DFT results

The reaction AlCl3(CO)* + 3 H* (on O) → Al vacancy holding 3 H + AlCl3(CO)(g) at a top Al atom (originally bonded to 3 O) on amorphous Al₂O₃ with an unpassivated surface (1.11 nm² cell) was studied in r2SCAN+rVV10 (remark: not checked against measurements; a state may be metastable; one patch of a glass that a learned potential made), where its energy cost of releasing the etch product from the surface into the gas phase equals 2.52 eV.